First-principles data

We ran r²SCAN+rVV10 on a free-standing (001) slab of monoclinic (P21/c) ZrO$_2$ with 6 cation layers (after adsorption of 2 HF per 27 Å² on each of the two surfaces) (remark: not checked against measurements) and found that its surface stress along the cell's 5.13 Å edge (positive if tensile) is 0.25 N/m, its surface stress perpendicular to the cell's 5.13 Å edge (positive if tensile) is -1.51 N/m and its magnitude of the shear surface stress along the cell's 5.13 Å edge is 1.01 N/m.